Relaxed structures from a DFT study of interstitial H near the interface of amorphous SiO2 on monolayer MoS2

They can include metastable forms and reference structures, such as a clean host or a free molecule. Learned potentials proposed many of the starting structures, and made any amorphous part.

A periodic cell (H9Mo16O86S32Si41, charge +1), relaxed in r2SCAN+rVV10:
184
Lattice="12.6898 0 0 0 10.9897 0 0 0 22.2049" pbc="T T T"
S 0.637 0.063 1.482
S 3.816 0.064 1.47
S 6.993 0.062 1.477
S 10.164 0.059 1.485
S 2.23 2.814 1.473
S 5.411 2.807 1.472
S 8.585 2.805 1.483
S 11.749 2.812 1.482
S 3.817 5.55 1.471
S 7.003 5.549 1.476
S 10.178 5.55 1.5
S 0.645 5.559 1.484
S 2.224 8.307 1.487
S 5.41 8.304 1.47
S 8.587 8.311 1.486
S 11.738 8.301 1.496
Mo 0.65 1.895 3.034
Mo 3.82 1.896 3.025
Mo 6.994 1.892 3.035
Mo 10.167 1.89 3.042
Mo 2.236 4.641 3.036
Mo 5.406 4.638 3.027
Mo 8.586 4.633 3.042
Mo 11.756 4.642 3.045
Mo 0.642 7.387 3.045
Mo 3.821 7.381 3.022
Mo 7 7.385 3.026
Mo 10.16 7.383 3.05
Mo 2.232 10.145 3.035
Mo 5.402 10.14 3.028
Mo 8.573 10.134 3.04
Mo 11.748 10.136 3.047
S 0.65 0.067 4.598
S 3.818 0.073 4.583
S 6.982 0.062 4.594
S 10.152 0.056 4.592
S 2.239 2.808 4.589
S 5.404 2.81 4.587
S 8.58 2.803 4.601
S 11.76 2.814 4.582
S 10.163 5.549 4.605
S 0.651 5.556 4.604
S 3.825 5.556 4.586
S 6.992 5.554 4.586
S 2.24 8.307 4.587
S 5.409 8.294 4.565
S 8.568 8.301 4.599
S 11.747 8.303 4.607
H 4.862 8.852 6.798
O 11.267 1.31 7.113
H 11.916 6.647 7.256
O 4.661 9.621 7.342
H 10.869 0.509 7.468
O 11.069 3.911 7.686
H 10.318 8.331 7.684
O 9.773 9.135 7.726
O 11.126 6.593 7.803
O 0.732 2.688 7.943
O 7.26 9.814 8
Si 11.79 2.51 8.052
Si 5.726 10.068 8.466
Si 10.921 5.209 8.652
Si 8.499 9.051 8.718
O 5.408 0.627 8.791
O 3.198 2.098 8.898
O 8.125 7.525 9.096
Si 1.642 2.284 9.235
O 9.422 5.257 9.251
O 5.597 3.121 9.476
O 6.702 5.396 9.509
Si 4.66 1.818 9.557
O 11.475 2.181 9.63
O 1.016 0.866 9.797
O 12.07 5.074 9.786
Si 8.133 6.086 9.794
O 5.577 9.208 9.83
O 8.807 9.795 10.121
Si 5.631 4.496 10.313
O 4.147 5.12 10.307
O 1.398 3.412 10.397
O 11.28 10.689 10.438
Si 12.225 1.013 10.47
O 1.722 6.012 10.473
Si 0.66 4.817 10.727
O 3.723 7.634 10.787
Si 9.772 10.656 11.047
O 9.204 1.195 11.141
Si 3.203 6.159 11.087
Si 4.606 8.923 11.068
O 4.494 1.567 11.153
O 3.568 10.144 11.301
O 8.217 6.06 11.416
O 5.975 4.344 11.905
O 12.506 1.419 12.022
O 10.656 5.959 12.021
Si 3.835 0.5 12.162
O 9.237 3.634 12.187
O 0.267 4.937 12.319
O 7.074 2.101 12.424
Si 8.699 2.114 12.374
Si 9.238 5.258 12.363
O 5.545 8.744 12.389
O 0.832 10.037 12.573
O 9.787 10.045 12.559
O 2.444 1.119 12.702
O 3.178 5.907 12.705
O 12.64 7.564 12.808
Si 0.92 0.64 12.906
Si 11.982 6.089 12.928
Si 6.16 3.262 13.081
O 4.847 0.074 13.364
Si 0.794 8.732 13.514
Si 5.853 9.807 13.575
O 7.378 10.311 13.593
O 9.162 1.31 13.731
O 4.752 2.763 13.73
O 2.312 8.194 13.769
Si 8.937 10.681 13.794
O 8.953 5.555 13.922
Si 2.863 6.695 14.075
O 6.986 3.838 14.368
O 0.529 0.859 14.46
O 11.502 5.955 14.48
O 1.687 5.987 14.98
O 4.228 6.779 14.963
O 5.584 9.082 14.992
O 0.16 9.239 14.953
Si 9.988 5.99 15.071
Si 4.167 2.807 15.241
O 9.469 10.064 15.183
O 2.927 3.813 15.282
O 9.42 7.432 15.551
Si 0.367 10.723 15.597
O 3.645 1.36 15.741
Si 4.904 7.923 15.875
Si 6.876 3.606 15.965
Si 1.912 4.785 16.046
Si 9.318 8.873 16.245
O 5.304 3.346 16.273
O 10.014 4.956 16.314
O 11.851 0.191 16.537
O 7.723 2.296 16.451
O 0.614 3.92 16.542
O 1.711 10.676 16.499
O 7.463 4.856 16.831
O 3.747 8.621 16.79
O 6.032 7.369 16.924
Si 2.773 0.81 16.978
O 7.961 9.118 17.112
O 10.607 8.889 17.243
O 2.546 5.418 17.415
Si 8.947 4.865 17.525
H 0.212 8.138 17.584
O 9.707 1.057 17.693
O 1.999 2.011 17.729
Si 11.274 0.818 17.897
Si 8.463 2.066 17.886
Si 0.73 3.011 17.905
O 3.746 0.052 18.023
Si 6.781 8.378 17.968
Si 3.986 9.452 18.158
O 12.091 2.165 18.26
O 9.082 3.494 18.369
O 9.273 6.123 18.467
O 0.103 8.447 18.501
O 5.563 9.307 18.565
Si 11.138 9.092 18.73
H 6.825 0.834 18.835
O 7.443 1.545 19.021
Si 2.226 5.205 19.001
O 1.106 4.027 19.115
O 11.412 10.638 19.061
O 2.84 8.88 19.183
O 7.524 7.798 19.281
O 1.591 6.584 19.582
Si 1.473 8.166 19.611
Si 8.969 7.157 19.666
O 10.234 8.231 19.727
H 4.032 4.122 19.799
O 3.549 4.947 19.876
O 0.72 8.824 20.846
O 8.932 6.484 21.112
H 8.119 6.121 21.48
H 1.102 8.823 21.738

A periodic cell (H9Mo16O86S32Si41, charge +1), relaxed in r2SCAN+rVV10:
184
Lattice="12.6898 0 0 0 10.9897 0 0 0 22.2049" pbc="T T T"
S 0.815 0.183 1.402
S 3.992 0.185 1.393
S 7.165 0.181 1.398
S 10.336 0.176 1.399
S 2.405 2.934 1.39
S 5.587 2.93 1.396
S 8.756 2.925 1.401
S 11.922 2.927 1.396
S 0.824 5.688 1.386
S 4.001 5.675 1.398
S 7.166 5.664 1.417
S 10.346 5.672 1.413
S 2.42 8.43 1.431
S 5.587 8.423 1.4
S 8.758 8.426 1.404
S 11.909 8.421 1.414
Mo 3.995 2.019 2.943
Mo 2.412 4.764 2.948
Mo 0.822 2.016 2.951
Mo 7.169 2.011 2.957
Mo 10.34 2.008 2.957
Mo 5.578 4.755 2.96
Mo 8.761 4.751 2.963
Mo 11.928 4.76 2.952
Mo 0.817 7.512 2.961
Mo 4.004 7.501 2.958
Mo 7.176 7.505 2.954
Mo 10.335 7.503 2.969
Mo 8.747 10.25 2.956
Mo 2.409 10.271 2.961
Mo 5.577 10.261 2.954
Mo 11.922 10.255 2.962
S 0.819 0.191 4.519
S 3.992 0.203 4.504
S 7.161 0.18 4.516
S 10.325 0.171 4.503
S 2.41 2.932 4.505
S 5.578 2.924 4.513
S 8.757 2.919 4.521
S 11.93 2.934 4.501
S 0.823 5.676 4.509
S 3.993 5.671 4.515
S 7.17 5.671 4.515
S 10.344 5.666 4.521
S 2.412 8.43 4.513
S 5.59 8.419 4.499
S 8.747 8.421 4.52
S 11.922 8.423 4.525
H 4.754 9.004 6.662
O 11.273 1.339 7.053
O 4.602 9.8 7.182
H 10.704 0.626 7.36
H 11.912 6.72 7.463
O 10.981 3.929 7.68
H 10.209 8.322 7.73
O 9.648 9.116 7.746
O 11.051 6.609 7.879
Si 11.724 2.535 8.037
O 0.666 2.724 7.957
O 7.15 9.806 8.02
Si 5.601 10.069 8.42
Si 10.819 5.2 8.682
Si 8.378 9.033 8.743
O 5.329 0.598 8.895
O 3.109 2.06 8.934
O 8.002 7.506 9.112
Si 1.549 2.259 9.248
O 9.312 5.245 9.255
O 5.484 3.119 9.511
O 6.6 5.372 9.546
Si 4.565 1.807 9.617
O 11.369 2.162 9.596
O 5.307 9.052 9.643
O 0.899 0.833 9.755
O 11.958 5.014 9.816
Si 8.026 6.07 9.817
O 8.676 9.765 10.154
O 4.054 5.151 10.325
Si 12.111 0.984 10.434
O 1.297 3.359 10.435
Si 5.521 4.49 10.357
O 11.147 10.676 10.398
O 1.6 5.959 10.474
Si 0.549 4.762 10.755
O 3.514 7.643 10.897
Si 4.465 8.911 10.994
O 9.066 1.173 11.149
Si 3.065 6.134 11.12
Si 9.657 10.642 11.052
O 4.398 1.601 11.219
O 3.493 10.181 11.233
O 8.114 6.049 11.438
O 12.402 1.372 11.987
O 5.836 4.325 11.954
O 10.551 5.924 12.024
Si 3.735 0.486 12.175
O 9.114 3.611 12.18
O 5.517 8.789 12.23
O 0.156 4.891 12.343
Si 8.577 2.095 12.391
Si 9.132 5.231 12.378
O 6.951 2.09 12.475
O 0.751 9.992 12.539
O 9.728 10.042 12.566
O 2.334 1.085 12.704
O 3.018 5.831 12.727
O 12.543 7.523 12.783
Si 0.809 0.594 12.885
Si 11.875 6.058 12.933
Si 6.03 3.246 13.136
O 4.731 0.012 13.373
Si 0.681 8.699 13.5
Si 5.798 9.777 13.484
O 7.3 10.333 13.516
O 9.076 1.3 13.738
O 4.627 2.754 13.82
O 2.191 8.143 13.784
Si 8.856 10.669 13.792
O 8.858 5.513 13.938
Si 2.737 6.645 14.09
O 0.406 0.821 14.431
O 6.869 3.826 14.414
O 11.402 5.937 14.483
O 5.6 8.941 14.847
O 4.127 6.712 14.937
O 0.014 9.225 14.905
O 1.579 5.941 15.022
Si 9.892 5.967 15.085
O 9.338 10.032 15.184
Si 4.083 2.776 15.351
O 2.89 3.832 15.508
O 9.302 7.399 15.553
Si 0.212 10.691 15.576
O 3.527 1.329 15.819
Si 4.854 7.876 15.784
Si 6.813 3.559 16.008
Si 1.787 4.799 16.137
O 9.931 4.921 16.318
Si 9.228 8.841 16.258
O 5.259 3.254 16.364
O 11.691 0.211 16.482
O 7.697 2.262 16.457
O 1.545 10.66 16.498
O 0.512 3.896 16.619
O 3.71 8.676 16.622
O 7.386 4.812 16.877
O 5.929 7.315 16.88
Si 2.622 0.749 17.021
O 7.852 9.076 17.111
O 10.519 8.863 17.226
Si 8.883 4.825 17.544
O 2.312 5.526 17.54
O 9.582 0.963 17.784
O 1.878 1.961 17.797
Si 11.161 0.73 17.907
Si 8.389 2.033 17.918
Si 0.592 2.938 17.946
Si 6.674 8.314 17.941
Si 3.868 9.351 18.076
O 3.541 10.932 18.084
O 11.955 2.104 18.282
O 9.037 3.453 18.384
O 9.206 6.08 18.483
O 5.431 9.221 18.533
O 12.653 8.285 18.674
Si 11.147 8.971 18.697
H 6.798 0.79 18.922
O 7.309 1.595 19.037
O 2.739 8.584 19
O 11.395 10.548 19.022
Si 2.099 5.093 19.072
O 0.971 3.95 19.189
O 7.401 7.716 19.254
Si 8.88 7.147 19.648
Si 1.291 8.215 19.566
O 10.109 8.229 19.696
H 3.947 4.066 19.878
O 3.42 4.867 19.942
O 1.448 6.475 19.905
H 1.177 6.272 20.826
O 0.944 8.844 20.984
O 8.843 6.492 21.109
H 8.039 6.077 21.441
H 1.608 8.928 21.689

A periodic cell (H9Mo16O86S32Si41, charge -1), relaxed in r2SCAN+rVV10:
184
Lattice="12.6898 0 0 0 10.9897 0 0 0 22.2049" pbc="T T T"
S 2.402 2.717 1.432
S 5.578 2.714 1.44
S 8.749 2.709 1.441
S 11.919 2.713 1.431
S 0.82 5.463 1.435
S 3.989 5.458 1.444
S 10.335 5.459 1.441
S 2.415 8.194 1.449
S 5.575 8.203 1.446
S 8.749 8.216 1.448
S 11.914 8.199 1.444
S 10.33 10.95 1.439
S 0.813 10.951 1.438
S 3.988 10.952 1.431
S 7.16 10.955 1.442
S 7.155 5.451 1.455
Mo 0.818 1.798 2.988
Mo 3.987 1.797 2.987
Mo 7.163 1.795 3
Mo 10.337 1.794 2.996
Mo 2.402 4.543 2.997
Mo 5.571 4.539 3.006
Mo 8.753 4.538 3
Mo 11.922 4.547 2.99
Mo 0.819 7.291 2.997
Mo 3.988 7.284 3.007
Mo 7.169 7.29 2.999
Mo 10.331 7.289 3.002
Mo 2.404 10.035 2.991
Mo 5.572 10.043 2.996
Mo 8.744 10.037 3.003
Mo 11.917 10.035 2.995
S 2.401 2.708 4.549
S 11.927 2.721 4.535
S 5.582 8.204 4.545
S 10.33 10.949 4.547
S 0.816 10.956 4.548
S 3.981 10.963 4.543
S 5.571 2.704 4.556
S 8.754 2.706 4.558
S 0.813 5.459 4.555
S 3.984 5.452 4.562
S 7.165 5.455 4.557
S 10.336 5.454 4.553
S 2.401 8.21 4.559
S 8.747 8.205 4.562
S 11.919 8.205 4.557
S 7.156 10.955 4.559
H 5 8.861 6.768
O 11.174 1.377 7.128
H 11.858 6.693 7.266
O 4.709 9.603 7.308
H 10.827 0.556 7.494
O 11.005 3.964 7.702
H 10.259 8.346 7.732
O 11.064 6.639 7.807
O 9.721 9.154 7.776
O 0.661 2.743 7.956
Si 11.721 2.562 8.076
O 7.25 9.917 8.081
Si 5.69 10.122 8.481
Si 10.858 5.261 8.671
O 5.293 0.672 8.753
Si 8.454 9.083 8.782
O 3.122 2.174 8.902
O 8.018 7.558 9.097
O 9.351 5.314 9.242
Si 1.568 2.349 9.257
O 5.531 3.135 9.51
O 6.632 5.409 9.521
Si 4.57 1.849 9.574
O 11.413 2.23 9.65
O 0.952 0.924 9.803
O 12.008 5.136 9.798
Si 8.053 6.119 9.808
O 5.51 9.289 9.848
O 8.799 9.754 10.208
Si 5.562 4.515 10.345
O 4.076 5.135 10.316
O 1.315 3.471 10.416
O 11.233 10.737 10.44
Si 12.17 1.065 10.5
O 1.663 6.058 10.491
O 3.69 7.654 10.71
Si 0.587 4.881 10.767
O 9.138 1.202 11.148
Si 3.153 6.201 11.097
Si 4.53 8.954 11.073
Si 9.746 10.677 11.102
O 4.382 1.559 11.152
O 3.472 10.151 11.321
O 8.151 6.096 11.421
O 5.912 4.367 11.927
O 12.444 1.478 12.041
O 10.581 5.974 12.037
Si 3.739 0.505 12.196
O 9.142 3.654 12.155
O 0.188 4.998 12.347
O 6.981 2.11 12.371
Si 8.607 2.134 12.371
Si 9.161 5.276 12.378
O 5.474 8.752 12.377
O 0.709 10.079 12.568
O 9.811 10.107 12.621
O 2.351 1.121 12.734
O 3.162 5.987 12.704
O 12.546 7.612 12.834
Si 0.815 0.664 12.965
Si 11.891 6.142 12.979
Si 6.071 3.248 13.088
O 4.792 0.075 13.357
Si 0.718 8.783 13.537
Si 5.832 9.827 13.547
O 7.348 10.354 13.453
O 9.072 1.355 13.736
O 4.652 2.77 13.707
O 2.256 8.265 13.684
Si 8.882 10.719 13.823
O 8.848 5.557 13.923
Si 2.817 6.785 14.079
O 6.932 3.758 14.369
O 0.385 0.876 14.493
O 11.366 6.017 14.506
O 4.188 6.92 14.942
O 1.642 6.094 14.956
O 5.684 9.103 14.968
O 0.131 9.284 14.972
Si 9.847 6.048 15.096
Si 4.048 2.844 15.233
O 9.319 10.101 15.23
O 3.019 4.057 15.281
O 9.225 7.489 15.495
O 3.359 1.459 15.656
Si 0.233 10.758 15.676
Si 4.854 8.051 15.877
Si 6.815 3.508 15.971
Si 1.889 4.91 16.075
O 5.268 3.161 16.265
O 9.846 5.021 16.332
Si 9.21 8.891 16.299
O 11.627 0.137 16.527
O 7.747 2.261 16.462
O 0.598 4.058 16.457
O 3.707 8.892 16.645
O 1.524 10.845 16.625
O 7.303 4.809 16.808
Si 2.546 1.066 17.028
O 5.893 7.472 16.999
O 7.854 9.175 17.16
O 10.499 8.788 17.253
O 2.508 5.607 17.415
Si 8.772 4.894 17.533
O 1.879 2.334 17.686
O 9.705 1.123 17.864
Si 8.432 2.08 17.943
O 3.629 0.282 17.98
Si 11.265 0.724 18.002
Si 0.366 3.312 17.994
Si 6.635 8.513 18.027
Si 3.831 9.672 18.069
H 11.75 4.037 18.165
O 12.293 1.849 18.427
O 8.927 3.557 18.422
O 8.949 6.199 18.433
O 5.416 9.489 18.532
H 6.682 0.901 18.743
O 12.681 8.309 18.681
Si 11.171 8.914 18.718
O 7.337 1.549 19.014
Si 2.271 5.321 19.016
O 2.668 9.051 19.007
O 11.309 10.486 19.089
O 1.174 4.168 19.194
O 7.359 7.954 19.367
H 4.072 4.127 19.481
Si 1.374 8.232 19.568
O 3.691 4.97 19.737
O 1.791 6.695 19.741
Si 8.797 7.226 19.662
O 10.116 8.176 19.728
O 1.018 8.839 21.039
O 8.728 6.484 21.094
H 0.795 9.774 21.071
H 7.924 6.001 21.308

A periodic cell (H9Mo16O86S32Si41, charge -1), relaxed in r2SCAN+rVV10:
184
Lattice="12.6898 0 0 0 10.9897 0 0 0 22.2049" pbc="T T T"
S 0.889 0.389 1.283
S 4.061 0.393 1.273
S 7.238 0.391 1.276
S 10.411 0.385 1.282
S 2.472 3.144 1.278
S 5.657 3.142 1.279
S 8.83 3.136 1.283
S 11.996 3.14 1.282
S 0.891 5.889 1.286
S 4.067 5.881 1.285
S 7.236 5.871 1.297
S 10.418 5.882 1.286
S 2.493 8.629 1.321
S 5.657 8.628 1.278
S 8.833 8.639 1.276
S 11.991 8.626 1.287
Mo 0.892 2.222 2.84
Mo 4.066 2.227 2.827
Mo 7.241 2.22 2.838
Mo 10.413 2.219 2.841
Mo 2.48 4.971 2.843
Mo 5.651 4.965 2.847
Mo 8.833 4.965 2.845
Mo 11.998 4.97 2.846
Mo 0.888 7.715 2.849
Mo 4.076 7.706 2.845
Mo 7.255 7.715 2.829
Mo 10.408 7.715 2.842
Mo 2.481 10.476 2.844
Mo 5.65 10.47 2.831
Mo 8.819 10.457 2.837
Mo 11.998 10.459 2.843
S 0.892 0.393 4.401
S 4.065 0.409 4.383
S 7.232 0.388 4.395
S 10.399 0.378 4.382
S 2.481 3.135 4.393
S 5.651 3.131 4.395
S 8.828 3.131 4.4
S 11.999 3.14 4.393
S 0.893 5.884 4.405
S 4.066 5.88 4.404
S 7.245 5.885 4.396
S 10.412 5.884 4.405
S 2.484 8.636 4.401
S 5.669 8.627 4.371
S 8.823 8.63 4.397
S 11.992 8.63 4.405
H 4.879 9.259 6.377
H 10.564 1.055 7
O 11.436 1.454 7.045
O 4.647 9.94 7.019
O 9.52 8.857 7.778
O 10.985 3.986 7.858
H 10.137 8.111 7.875
H 12.033 6.807 7.953
Si 11.775 2.597 8.129
O 0.711 2.801 8.1
O 7.089 9.67 8.072
O 11.123 6.637 8.212
Si 5.534 10.011 8.361
Si 8.31 8.927 8.838
Si 10.832 5.196 8.936
O 5.324 0.51 8.958
O 3.122 2.024 9.044
Si 1.568 2.239 9.374
O 7.911 7.467 9.405
O 5.037 8.906 9.43
O 9.316 5.254 9.475
O 11.381 2.121 9.648
O 5.505 3.035 9.601
Si 4.583 1.723 9.699
O 6.615 5.285 9.746
O 0.899 0.79 9.771
O 11.954 4.924 10.06
Si 8.009 6.02 10.079
O 8.654 9.792 10.152
O 11.138 10.614 10.383
Si 12.109 0.911 10.456
Si 5.514 4.38 10.494
O 4.039 5.032 10.451
O 1.308 3.275 10.615
O 1.598 5.867 10.684
Si 4.455 8.828 10.918
Si 0.555 4.667 10.989
O 3.558 7.524 11.03
Si 9.663 10.601 11.08
O 9.097 1.137 11.206
O 3.48 10.083 11.21
O 4.436 1.48 11.291
Si 3.087 6.029 11.284
O 8.1 5.963 11.698
O 12.405 1.24 12.018
O 5.679 8.831 11.985
O 5.81 4.187 12.079
Si 3.743 0.345 12.207
O 9.086 3.519 12.308
O 10.536 5.792 12.282
Si 8.58 1.993 12.487
O 6.954 1.961 12.551
O 0.156 4.766 12.569
Si 9.112 5.113 12.634
O 0.717 9.844 12.586
O 9.756 9.966 12.569
O 2.331 0.94 12.686
Si 0.811 0.45 12.915
O 3.073 5.741 12.884
O 12.495 7.381 12.998
Si 6.006 3.08 13.238
Si 11.858 5.909 13.205
Si 5.871 9.638 13.389
O 4.73 10.808 13.384
O 7.342 10.248 13.512
Si 0.656 8.595 13.619
O 9.108 1.186 13.802
Si 8.902 10.546 13.845
O 4.597 2.548 13.861
O 2.177 8.054 13.86
O 8.862 5.28 14.21
Si 2.717 6.566 14.236
O 0.472 0.719 14.454
O 6.805 3.671 14.52
O 5.669 8.626 14.61
O 11.378 5.733 14.742
O 0.002 9.172 14.992
O 1.518 5.867 15.096
O 4.056 6.644 15.142
O 9.395 9.905 15.2
Si 3.978 2.652 15.367
O 2.796 3.728 15.372
Si 9.86 5.862 15.353
O 9.349 7.374 15.532
Si 0.187 10.65 15.645
O 3.371 1.238 15.843
Si 4.898 7.864 15.795
Si 6.711 3.368 16.115
Si 1.751 4.663 16.162
O 11.661 0.315 16.428
O 5.131 3.122 16.407
Si 9.28 8.76 16.378
O 7.538 2.011 16.486
O 3.874 8.906 16.504
O 0.437 3.801 16.594
O 1.465 10.594 16.631
O 9.826 4.984 16.703
O 5.951 7.368 16.925
O 7.284 4.577 17.021
Si 2.517 0.723 17.118
O 7.836 9.179 17.053
O 10.675 8.948 17.17
O 2.387 5.258 17.535
O 9.528 0.722 17.774
Si 8.716 4.606 17.844
Si 11.129 0.676 17.907
Si 8.271 1.712 17.922
O 1.763 1.939 17.865
H 9.162 7.39 17.903
Si 0.472 2.934 17.991
Si 6.723 8.397 17.961
Si 3.936 9.422 18.046
O 3.507 10.981 18.159
O 11.817 2.106 18.296
O 8.904 3.108 18.427
O 0.155 8.311 18.51
O 5.506 9.384 18.487
Si 11.336 8.929 18.65
H 6.656 0.399 18.811
O 2.897 8.519 18.89
O 7.2 1.17 19.005
O 11.524 10.529 18.995
Si 2.022 5.078 19.123
O 8.819 5.537 19.12
O 0.811 3.977 19.187
O 7.392 7.81 19.28
Si 8.964 7.186 19.439
Si 1.439 8.064 19.466
H 3.8 3.83 19.673
O 10.381 8.133 19.658
O 1.554 6.473 19.764
O 3.315 4.603 19.973
O 1.105 8.914 20.8
O 8.885 6.964 21.111
H 8.198 6.319 21.294
H 1.78 8.948 21.488

A periodic cell (H9Mo16O86S32Si41, charge -1), relaxed in r2SCAN+rVV10:
184
Lattice="12.6898 0 0 0 10.9897 0 0 0 22.2049" pbc="T T T"
S 2.478 2.737 1.526
S 5.652 2.732 1.528
S 8.825 2.725 1.522
S 11.999 2.73 1.518
S 0.898 5.484 1.527
S 4.065 5.477 1.536
S 7.232 5.47 1.535
S 10.413 5.477 1.522
S 5.65 8.224 1.534
S 8.825 8.23 1.527
S 11.991 8.219 1.533
S 0.893 10.972 1.53
S 4.061 10.973 1.53
S 7.232 10.972 1.527
S 10.41 10.965 1.52
S 2.491 8.222 1.564
Mo 0.895 1.816 3.081
Mo 4.065 1.819 3.081
Mo 7.24 1.814 3.083
Mo 10.412 1.81 3.077
Mo 2.479 4.563 3.091
Mo 5.649 4.558 3.092
Mo 8.829 4.555 3.08
Mo 11.997 4.565 3.076
Mo 0.889 7.307 3.094
Mo 4.073 7.302 3.099
Mo 7.245 7.308 3.081
Mo 10.406 7.307 3.084
Mo 2.479 10.066 3.097
Mo 5.649 10.061 3.089
Mo 8.82 10.053 3.081
Mo 11.995 10.054 3.084
S 4.064 -0.001 4.642
S 2.478 2.729 4.643
S 5.653 2.725 4.645
S 8.831 2.725 4.64
S 11.998 2.739 4.619
S 0.885 5.475 4.647
S 7.245 5.474 4.64
S 10.408 5.473 4.633
S 5.665 8.222 4.639
S 8.821 8.222 4.642
S 11.989 8.224 4.647
S 0.885 10.98 4.648
S 7.238 10.975 4.643
S 10.402 10.965 4.625
S 4.066 5.471 4.654
S 2.479 8.228 4.652
H 4.783 8.694 6.988
O 11.074 1.396 7.148
H 11.88 6.79 7.319
O 4.576 9.535 7.404
H 10.769 0.569 7.537
O 10.976 3.995 7.654
H 10.207 8.371 7.706
O 11.036 6.681 7.771
O 9.672 9.181 7.753
O 0.61 2.731 7.913
O 7.165 9.872 8.003
Si 11.668 2.59 8.058
Si 5.633 10.107 8.49
Si 10.843 5.294 8.626
O 5.253 0.669 8.707
Si 8.39 9.099 8.741
O 3.073 2.136 8.857
O 7.999 7.569 9.089
Si 1.522 2.337 9.213
O 9.346 5.336 9.213
O 5.491 3.136 9.438
Si 4.532 1.85 9.528
O 6.646 5.388 9.469
O 11.364 2.293 9.64
O 12.013 5.164 9.726
O 0.872 0.932 9.773
Si 8.044 6.124 9.787
O 5.546 9.34 9.904
O 8.693 9.832 10.143
O 4.073 5.184 10.159
Si 5.535 4.522 10.268
O 1.307 3.484 10.351
O 1.661 6.082 10.376
O 11.121 10.803 10.413
Si 12.096 1.103 10.48
O 3.686 7.694 10.641
Si 0.596 4.905 10.687
Si 3.154 6.224 10.981
O 4.362 1.593 11.115
Si 4.506 8.984 11.079
Si 9.63 10.732 11.069
O 9.005 1.247 11.155
O 3.448 10.189 11.287
O 8.133 6.099 11.401
O 5.832 4.393 11.859
O 12.39 1.494 12.019
O 10.577 5.955 11.986
Si 3.702 0.547 12.158
O 9.094 3.669 12.18
O 0.204 5.018 12.262
Si 8.519 2.167 12.408
Si 9.15 5.293 12.364
O 5.4 8.781 12.417
O 6.898 2.18 12.474
O 0.703 10.089 12.498
O 3.174 5.95 12.57
O 9.685 10.118 12.57
O 2.309 1.165 12.674
O 12.522 7.632 12.734
Si 0.786 0.672 12.908
Si 11.905 6.149 12.906
Si 5.975 3.364 13.106
O 4.727 0.138 13.348
Si 0.748 8.764 13.439
O 2.291 8.248 13.522
O 7.259 10.359 13.539
Si 5.729 9.866 13.586
O 9.013 1.357 13.745
O 4.563 2.915 13.752
Si 8.811 10.722 13.815
O 8.866 5.609 13.908
Si 2.797 6.733 13.951
O 6.834 3.976 14.35
O 0.373 0.856 14.442
O 11.398 5.997 14.434
O 1.562 6.151 14.779
O 4.186 6.852 14.802
O 0.171 9.249 14.891
O 5.488 9.165 15.006
Si 9.905 6.037 15.069
O 2.711 4.137 15.193
O 9.323 10.085 15.19
Si 3.899 3.114 15.259
O 9.31 7.466 15.536
Si 0.333 10.708 15.597
O 3.45 1.653 15.811
Si 4.798 7.936 15.813
Si 6.695 3.743 15.954
Si 1.497 5.031 16.088
O 5.119 3.604 16.252
O 9.917 4.972 16.28
Si 9.217 8.893 16.278
O 7.497 2.382 16.398
O 1.724 10.744 16.401
O 0.671 3.557 16.452
O 11.834 0.119 16.576
H 0.327 5.821 16.624
O 3.628 8.581 16.724
O 7.376 4.941 16.823
O 5.935 7.354 16.833
Si 2.709 0.887 17.014
O 7.827 9.119 17.106
O 10.478 8.896 17.264
O 9.636 1.153 17.43
O 2.54 5.367 17.386
Si 8.864 4.881 17.504
Si 8.356 2.071 17.752
O 3.784 0.04 17.882
Si 11.157 0.819 17.86
Si 0.673 2.933 17.925
Si 6.649 8.336 17.928
O 1.91 1.856 18.023
Si 3.845 9.426 18.089
O 11.987 2.13 18.296
O 8.938 3.486 18.317
O 9.224 6.089 18.491
O 5.414 9.21 18.549
H 6.697 0.829 18.624
Si 11.09 9.093 18.743
O 12.62 8.573 18.757
O 7.41 1.414 18.891
Si 2.092 5.253 18.931
O 0.955 4.074 19.053
O 2.67 8.947 19.091
O 11.101 10.693 19.055
O 7.394 7.707 19.22
H 3.966 4.237 19.527
O 1.494 6.622 19.555
Si 8.879 7.173 19.636
Si 1.288 8.213 19.578
O 10.065 8.283 19.727
O 3.383 4.916 19.875
O 8.804 6.517 21.112
O 0.972 8.757 21.075
H 8.044 5.967 21.318
H 1.702 8.714 21.701
